Calculated properties

(3-aminopropyl)triethoxysilane adsorbed on Si0.5Ge0.5(100)-(2×1), with one H on each dimer atom (coverage 0.41 × 10¹⁴ cm⁻², molecular state) was studied in r2SCAN+rVV10 (remark: one random arrangement of the alloy), where its Bader net charge on the adsorbed molecule or its fragments equals -0.01 e and its adsorption-induced vacuum level shift equals -0.40 eV.
A C atom (in C16H41HfN4; bonded to 2 H, N and C; C-N 1.49 Å, C-C 1.51 Å; one of 3 alike) of reacted Hf(NEt2)4 (turned into C16H41HfN4 (with H from the slab, on O)) on am-SiO2 with a surface OH concentration of 4.1 per nm² (surface coverage 0.34 nm⁻²) was studied in PBEsol ΔSCF on r2SCAN+rVV10 geometries (remark: its lab check passed, but had no case like this; one small patch, and a learned potential made the glass; the surface is metastable, as it has a lower form; other products may be lower), where its EB(C 1s) (adsorbate-free surface E_vac = 0, calibrated to one experimental line) equals 291.48 eV.
the dissociation step SiClN(CH3)2(a) → N(CH3)2(a) + SiCl(a) on the Si-terminated C49-TiSi2(021) slab (bulk cell with a < c < b) was studied in rev-vdW-DF2 (remark: this method missed its lab check), where its activation barrier relative to the adsorbed reactant equals 0.28 eV.
Within rev-vdW-DF2, Ta((CH3)3CN)* on Al-terminated Al3Ta(110) (remark: this method missed its lab check) is found to have a formation energy ΔEf with respect to solid tantalum and gaseous CH4, NH3 and H2 of 3.01 eV.